At the r2SCAN+rVV10 level, rhombohedral MgHfO3 in R-3, No. 148 shows a density of 7.35 g/cm^3, an energy relative to competing phases of 69 meV per atom and a cohesive energy of 6.89 eV per atom.
At the DFT-PBEsol level, Pd4Ge in P-1 shows a density of 11.36 g/cm^3, an energy relative to competing phases of 22 meV per atom and a DOS(EF) of 0.52 per eV per atom.
According to r2SCAN+rVV10, tetragonal AuIn5Te8 in P-42m, No. 111 has a density of 6.12 g/cm^3, an energy relative to competing phases of 3 meV per atom and a cohesive energy of 3.00 eV per atom.
At the DFT-r2SCAN level, tetragonal La2MgSi2 in P4/mbm, No. 127 shows a density of 4.66 g/cm^3, an energy relative to competing phases of -53 meV per atom, a cohesive energy of 4.51 eV per atom and a DOS(EF) of 0.37 per eV per atom.
At the rev-vdW-DF2 level, BiGa8Ge3Br32 in C2/m shows a density of 4.04 g/cm^3 and an energy relative to competing phases of 36 meV per atom.
At the DFT-r2SCAN level, tetragonal Ti2NiB2 in P4/mbm, No. 127 shows a density of 5.65 g/cm^3, an energy relative to competing phases of 58 meV per atom, a cohesive energy of 6.05 eV per atom and a DOS(EF) of 0.55 per eV per atom.
According to DFT-r2SCAN, monoclinic Ca12Ni6Pt6BP12 in Pm, No. 6 (no spin) has a density of 5.75 g/cm^3, a cohesive energy of 4.68 eV per atom and a DOS(EF) of 0.154 per eV per atom.
According to DFT-r2SCAN, trigonal V2Mn3Ga in P-3m1, No. 164 has a density of 6.89 g/cm^3, an energy relative to competing phases of -13 meV per atom, a cohesive energy of 3.94 eV per atom and a DOS(EF) of 0.50 per eV per atom.
According to r2SCAN+rVV10, monoclinic CdC6O4N2H2 in P2_1/c, No. 14 has a density of 2.86 g/cm^3, an energy relative to competing phases of 202 meV per atom and a cohesive energy of 5.43 eV per atom.
According to DFT-r2SCAN, orthorhombic Mn2CoGe in Imm2, No. 44 has a density of 7.65 g/cm^3, an energy relative to competing phases of 92 meV per atom, a cohesive energy of 3.90 eV per atom and a DOS(EF) of 0.56 per eV per atom.
At the DFT-r2SCAN level, CsZnAlF6 in Pnma shows a density of 4.38 g/cm^3, an energy relative to competing phases of -39 meV per atom and a cohesive energy of 4.56 eV per atom.
At the DFT-r2SCAN level, monoclinic PbGa4O7 in C2/c, No. 15 shows a density of 5.76 g/cm^3, an energy relative to competing phases of 25 meV per atom and a cohesive energy of 4.76 eV per atom.
According to DFT-r2SCAN, LaMg3 in Fm-3m has a density of 3.33 g/cm^3, an energy relative to competing phases of -24 meV per atom, a cohesive energy of 2.42 eV per atom and a DOS(EF) of 0.47 per eV per atom.
At the r2SCAN+rVV10 level, monoclinic Ba2Zr3S8 in C2/m, No. 12 shows a density of 3.76 g/cm^3, an energy relative to competing phases of 52 meV per atom and a cohesive energy of 5.64 eV per atom.
At the DFT-r2SCAN level, Cu4MnTe4 in I-42m shows a density of 6.47 g/cm^3, an energy relative to competing phases of 19 meV per atom, a cohesive energy of 3.28 eV per atom and a DOS(EF) of 0.47 per eV per atom.
At the DFT-r2SCAN level, Sc5Sb4S in I4/m shows a density of 5.17 g/cm^3, an energy relative to competing phases of 40 meV per atom, a cohesive energy of 4.61 eV per atom and a DOS(EF) of 0.26 per eV per atom.